Simulation summary

Pd5AgGe2 (Immm, orthorhombic) by r2SCAN meta-GGA -> ε2^inter(3 eV) 11, ε2^inter(5 eV) 6.4
HfZr2N3 (P-3m1, trigonal) by r2SCAN meta-GGA -> ε2^inter(3 eV) 0.76, ε2^inter(5 eV) 3.1
Zr3NiIr2Zn2Al (Amm2, orthorhombic) by r2SCAN meta-GGA -> ε2^inter(0.5 eV) 117, ε2^inter(0.75 eV) 47, ε2^inter(1 eV) 35, ε2^inter(1.25 eV) 22, ε2^inter(1.5 eV) 23, ε2^inter(2 eV) 25
Hf2PS2 (R-3m) by r²SCAN+rVV10 -> ε2^inter(0.5 eV) 0.00, ε2^inter(0.75 eV) 0.08, ε2^inter(1 eV) 1.1, ε2^inter(1.25 eV) 3.9, ε2^inter(1.5 eV) 8.6, ε2^inter(2 eV) 15
SrPtAuSb2 (P2_1/m, monoclinic) by r2SCAN meta-GGA -> ε2^inter(3 eV) 11, ε2^inter(5 eV) 7.1
Co4Zn3 (I4/mmm, tetragonal) by r2SCAN meta-GGA -> ε2^inter(0.5 eV) 53, ε2^inter(0.75 eV) 38, ε2^inter(1 eV) 26, ε2^inter(1.25 eV) 25, ε2^inter(1.5 eV) 26, ε2^inter(2 eV) 22
Mg4GaSn2 (I4/mmm, tetragonal) by r2SCAN meta-GGA -> ε2^inter(0.5 eV) 134, ε2^inter(0.75 eV) 65, ε2^inter(1 eV) 41, ε2^inter(1.25 eV) 26, ε2^inter(1.5 eV) 28, ε2^inter(2 eV) 31
PtAu2Zn7 (P3m1, trigonal) by r2SCAN meta-GGA -> ε2^inter(0.5 eV) 114, ε2^inter(0.75 eV) 66, ε2^inter(1 eV) 50, ε2^inter(1.25 eV) 26, ε2^inter(1.5 eV) 18, ε2^inter(2 eV) 6.8
Zr6ZnSn (Pm-3) by r2SCAN meta-GGA -> ε2^inter(0.5 eV) 114, ε2^inter(0.75 eV) 77, ε2^inter(1 eV) 55, ε2^inter(1.25 eV) 47, ε2^inter(1.5 eV) 29, ε2^inter(2 eV) 23
PrFe2Si2 (I4/mmm, tetragonal) by r2SCAN meta-GGA -> ε2^inter(0.5 eV) 41, ε2^inter(0.75 eV) 30, ε2^inter(1 eV) 25, ε2^inter(1.25 eV) 22, ε2^inter(1.5 eV) 19, ε2^inter(2 eV) 13
RuIrGaAl (Pmmm, orthorhombic) by r2SCAN meta-GGA -> ε2^inter(0.5 eV) 33, ε2^inter(0.75 eV) 12, ε2^inter(1 eV) 7.2, ε2^inter(1.25 eV) 5.9, ε2^inter(1.5 eV) 5.3, ε2^inter(2 eV) 7.4
Zr6NbRh2 (C2/m, monoclinic) by r2SCAN meta-GGA -> ε2^inter(0.5 eV) 112, ε2^inter(0.75 eV) 69, ε2^inter(1 eV) 50, ε2^inter(1.25 eV) 40, ε2^inter(1.5 eV) 36, ε2^inter(2 eV) 24
Ca3Cu2Ga3 (Cmcm) by r2SCAN meta-GGA -> ε2^inter(3 eV) 7.0, ε2^inter(5 eV) 4.6
Sc3Ir2CuAl3 (P-62m) by r2SCAN meta-GGA -> ε2^inter(0.5 eV) 49, ε2^inter(0.75 eV) 42, ε2^inter(1 eV) 42, ε2^inter(1.25 eV) 28, ε2^inter(1.5 eV) 22, ε2^inter(2 eV) 22
Zr3Rh4Si4 (Immm, orthorhombic) by r2SCAN meta-GGA -> ε2^inter(0.5 eV) 39, ε2^inter(0.75 eV) 23, ε2^inter(1 eV) 19, ε2^inter(1.25 eV) 24, ε2^inter(1.5 eV) 29, ε2^inter(2 eV) 22
Zr2BiSb2 (P4/mbm, tetragonal) by r2SCAN meta-GGA -> ε2^inter(0.5 eV) 42, ε2^inter(0.75 eV) 33, ε2^inter(1 eV) 30, ε2^inter(1.25 eV) 25, ε2^inter(1.5 eV) 23, ε2^inter(2 eV) 19